Computed values

Crystal & Space group & Case & Method & Remark & Result \\
\hline
indium substituting for hafnium near the interface of amorphous HfO$_{2}$ on amorphous InGaZn$_{4}$O$_{7}$ & - & 6-coordinated site (all O) in amorphous HfO$_{2}$, 1.1 Å away from interface 2 & hybrid DFT (HSE06) & one site in one model; this method missed its lab check & isotropic 17O hyperfine splitting constant of the atom bearing the most spin density, in the 0 charge state -64.0 MHz \\
amorphous Ga-Zn oxide (Ga:Zn = 2:1) & - & Ga atom (bonded to 4 O; 2.08 Å from the defect) at an O vacancy (charge +2; the missing O was bonded to 3 Ga; nearest metals Ga at 2.1 Å, Ga at 2.1 Å, Ga at 2.6 Å, Ga at 2.8 Å and Zn at 2.9 Å) & DFT (r2SCAN) & not checked against measurements; a learned potential made the glass; without the cell's charged background, about 0.2 eV higher per unit of positive charge; with the core hole its sign may differ & Ga 1s BE shift (initial state only) vs. mean Ga BE of the defect-free film 0.39 eV; defect-induced initial-state shift in the Ga 1s binding energy of the same atom 0.24 eV \\
InGaZnO$_{4}$ & P2/m & Li-for-Zn substitution next to a W-for-In substitution, Ga and Zn ordered in rows, charge 0, spin 1, on the In site with 6 O at a mean 2.19 Å, about C1 symmetry, nucleus: In with 6 O at 2.14 to 2.24 Å, 3.35 Å from the atom with the most spin & hybrid DFT (HSE06) & sensitive to the k-mesh; the isotropic part lacks core polarization & smallest-magnitude principal value of the ¹¹⁵In hyperfine tensor 230 MHz; ¹¹⁵In A-tensor principal component (middle in magnitude) 231 MHz; ¹¹⁵In hyperfine A-tensor eigenvalue with the largest absolute value 238 MHz \\
zincblende InP & - & Be-for-In substitution next to a S-for-P substitution, charge 0, C3v symmetry, local vibrational mode: the 5th highest of 6, mostly of atoms other than the defect's Be, 2-fold degenerate, in a phonon gap & DFT (r2SCAN) & - & modal KE fraction (S neighbour, 2.41 Å from defect Be) 0.58; kinetic energy fraction of the mode localised on the largest contributor of the 3 P neighbours at 2.25 Å from the defect Be 0.06; fractional contribution of the defect's beryllium atom to the kinetic energy of the mode 0.05; mode KE fraction on one P at 2.25 Å from defect Be (2nd highest of 3 values) 0.05; fraction of the mode's kinetic energy on a P atom 2.25 Å from the defect's Be atom (3rd largest fraction among 3 such atoms) 0.05 \\
h-BN & P6$_{3}$/mmc & O-for-N substitution next to a Si-for-B substitution, at the measured lattice, charge -2, atom: Si with 2 N at 1.79 to 1.86 Å and 2 B at 2.09 to 2.12 Å, part of the defect & HSE06 ΔSCF on r2SCAN geometries & such values missed their lab check; the frozen core may make Si's shifts 10 to 20% too large & Si 2p core-level shift with respect to Si_B in the +1 charge state -4.57 eV \\
free-standing (011) slab of nonpolar orthorhombic (Pbcn) Hf$_{0.5}$Zr$_{0.5}$O$_{2}$ with 8 cation layers & - & hkl relative to a 4.9 Å × 5.7 Å × 5.2 Å cell, alternating Hf and Zr cation planes, each surface covered with 3 H$_{2}$O per 38 Å² cell & LDA on r2SCAN+rVV10 geometries & the same calculation in r2SCAN+rVV10 missed its lab check & specific surface energy (mean of both faces, relative to the crystal and free H2O at 0 K) -0.47 J/m2; binding energy per adsorbed H$_{2}$O relative to the pristine film (negative for favorable binding) -1.785 eV \\
transition state for the gas-phase ligand-exchange reaction Sn(CH$_{3}$)$_{4}$ + SiCl(CH$_{3}$)$_{3}$ → Sn(CH$_{3}$)$_{3}$Cl + Si(CH$_{3}$)$_{4}$ & - & singlet PES & ωB97X-D3(BJ) & - & bond-forming Si···C distance 2.16 Å; Mayer bond order of the incipient Si···C bond 0.59 \\
gas-phase dissociative electron attachment e⁻ + GeMe2(iPr) → GeMe(iPr) + CH3⁻ & - & - & CCSD(T)//ωB97X-D3(BJ) & not checked against measurements & E$_{th}$ (thermochemical, 0 K) 2.05 eV \\
β-Si3N4(0001) with 6.0 NH2 and 6.0 NH per nm² & - & band of the Hf-N stretch of NH2 bonded to Hf (one mode per cell) at the reacting site before the step N-Hf(NH2)(NEtMe)2* + NH3 → N-Hf(NH2)2(NEtMe)* + HNEtMe (earlier: Hf(NEtMe)4 binds at N-H and loses NEtMe as HNEtMe, then NH3 replaces the grafted group's NEtMe with NH2, releasing HNEtMe), 1.5 nm² cell & DFT (PBEsol) & - & avg. bond length (stretching bonds) 2.103 Å \\
antipolar orthorhombic (Pbca) ZrO$_{2}$ doped with 6.25 cat.% La, charge-compensated by oxygen vacancies on 1.56% of the O sites & - & epitaxially strained to the (001) plane of the polar phase at -1% biaxial strain, in its own lowest-energy orientation, single Zr$_{30}$La$_{2}$O$_{63}$ SQS & r2SCAN+rVV10 & - & average effective coordination number of La 6.6; mean bond length at La sites 2.388 Å; average effective coordination number of Zr 6.7; mean bond length at Zr sites 2.143 Å; average effective coordination number of O 3.4; mean bond length at O sites 2.146 Å \\
the reaction SiCl4* → SiCl3* + Cl* on Si-terminated Mo3Si(110) precovered with 4.4 Cl per nm² & - & 1.35 nm² cell & harmonic transition-state theory on RPBE//rev-vdW-DF2 & DFT didn't follow the whole path & log10 k$_{b}$ (s⁻¹ per site, unit coverages) at 300 °C 0.0 \\
gaseous IrO2(OH)2 & - & name: dihydroxodioxoiridium & G0W0@ωB97X-D3(BJ)//ωB97X-D3(BJ) & not checked against measurements & ionisation energy of occupied level 1, counted from the highest, degenerate levels grouped 9.5 eV; ionisation energy of occupied level 2, counted from the highest, degenerate levels grouped 10.7 eV; ionisation energy of occupied level 3, counted from the highest, degenerate levels grouped 10.9 eV; ionisation energy of occupied level 4, counted from the highest, degenerate levels grouped 12.1 eV; ionisation energy of occupied level 5, counted from the highest, degenerate levels grouped 12.5 eV; ionisation energy of occupied level 6, counted from the highest, degenerate levels grouped 13.1 eV \\
extra oxygen atom in an interstitial position near the boundary between HfO$_{2}$/SiO$_{2}$ and the (001) face of Si$_{0.5}$Ge$_{0.5}$ strained to match silicon & - & 0.1 Å inside the amorphous SiO$_{2}$ layer from interface 1, the top (001) Si$_{0.5}$Ge$_{0.5}$ face, coordinated by 2 Si when q = 0 and by 2 Si when q = -2 & hybrid DFT (HSE06) & one site in one model; shallow levels aren't counted; the defect moves or rebonds away from this site & thermodynamically stable charge state for all Fermi levels in the Si$_{0.5}$Ge$_{0.5}$ gap 0.00 e \\
the gas-phase dissociative ionization e⁻ + BCl(NMe2)2 → B(NMe2)2 + Cl⁺ + 2 e⁻ & - & - & CCSD(T)//ωB97X-D3(BJ) & not checked against measurements & E$_{th}$ (thermochemical, 0 K) 18.11 eV \\
gaseous Mg(iPr)Cl & - & name: chloro(isopropyl)magnesium & binary-encounter-Bethe (BEB) theory on G0W0 levels//ωB97X-D3(BJ) & not checked against measurements & total electron-impact ionization cross section at 70 eV 15.6 Å²; total electron-impact ionization cross section at 100 eV 14.8 Å²; total electron-impact ionization cross section at 200 eV 11.3 Å²; total electron-impact ionization cross section at 500 eV 6.40 Å²; total electron-impact ionization cross section at 1000 eV 3.83 Å² \\
pristine W(110) & - & ordered monolayer of the thiol C18H38S (R-SH → RS* + ½ H2, R = octadecyl), areal density 4.04 nm⁻², 2-molecule supercell & r2SCAN+rVV10 on rev-vdW-DF2 geometries & not checked against measurements & average reaction energy per adsorbate (uncoated surface and gas as reference, negative = favourable) -4.03 eV; substrate work function before coating 5.02 eV \\